WCuAl (P3112), (0001) face, t_film = 4.2 Å by DFT-PBEsol → surface energy 1.84 J/m²
GaSBr (Pmn21), Al-on-Ga substitution (AlGa), 1/8 substitution by DFT (LDA) → calculated maximum gap around the Fermi energy 1.928 eV, calculated occupied-unoccupied gap 1.928 eV
Hf3Au2CuAl3 (P-62m), (10-10) surface, 11.6 Å film by DFT-PBEsol → surface energy 2.03 J/m²
SnGeSi4 (P3m1), P-on-Si substitution (PSi) (site 6 of 8), dopant: P, 4.17% by PBEsol+SOC → calculated occupied-unoccupied gap 0.000 eV
Nb2V2CN3 (P3m1), (11-20) face, t_film = 5.8 Å by SevenNet-l3i5 (machine-learned potential) → surface energy 2.13 J/m²
V2NiAu (P4/mmm), neutral vanadium-on-Ni antisite, 32 atoms per supercell by DFT-PBEsol → DOS within ~0.4 eV of EF 1.071 states/eV per atom, degree of spin polarisation around EF 0.03 %, largest atomic spin magnetic moment 0.273 μB
InSnI3 (R-3), (11-20) surface, 8.0 Å film by SCAN → VBM depth below vacuum 5.65 eV
NbPtB (Cmcm), P-on-B substitution (PB), 1/10 substitution by DFT-PBEsol → DOS within ~0.4 eV of EF 0.412 states/eV per atom
AuInTe2 (P21), Se substituting for Te (4-fold site), 1 in 16 by HISS → calculated maximum gap around the Fermi energy 0.930 eV, calculated occupied-unoccupied gap 0.930 eV
Rb2NaAlH6 (Fm-3m), neutral Na vacancy (VNa), 40 atoms per supercell by DFT-HSE06 → calculated maximum gap around the Fermi energy 3.386 eV, calculated occupied-unoccupied gap 0.000 eV
Cd2Hg2STe3 (R3m), (11-20) face, t_film = 6.7 Å by HSEsol → conduction band minimum below the vacuum level 4.07 eV
ordered TaW4.5Mo0.5 (P-3m1) by r²SCAN+D3(BJ)-ATM → V/N 16.1 Å³/atom